Computed values

ωB97X-D3(BJ) gives gaseous YCl3(PMe3) (name: trichloro(trimethylphosphine)yttrium) a Hirshfeld charge on Y of 0.60 e, a Hirshfeld (stockholder) charge of each Cl atom of -0.32 e and a Hirshfeld group charge on the Me3P ligand of 0.37 e.